Simulation summary

* SiZr2 in #140, In substitutional on Si (In_Si), substituted fraction x = 1/8: DFT-PBEsol substitution energy 2.3 eV